SnP2Se6 [R3] by r²SCAN+rVV10 -> magnetization M 0.00 Bohr magnetons per atom
TlAlTiO4 (thallium aluminum titanium oxide) [Imm2] by DFT-r2SCAN -> magnetization M 0.00 Bohr magnetons per atom
CdZn(CO3)2 [P-3] by DFT-r2SCAN -> magnetization M 0.00 Bohr magnetons per atom
CuSeS [Pmn21] by DFT-r2SCAN -> magnetization M 0.00 Bohr magnetons per atom